Simulation summary

## palladium phosphide sulfide (PdPS) (space group Pbcn)
r2SCAN+rVV10 results
effective electron mass in the c direction: 0.47 m_e
electron effective mass along b: 0.77 m_e
m<sub>e</sub>* along a: 4.4 m_e

## MgHf2Ti (space group P4/mmm)
r²SCAN results
reflectivity at 450 nm: 58 %
reflectivity at 550 nm: 61 %
reflectivity at 633 nm: 60 %
reflectivity at 650 nm: 62 %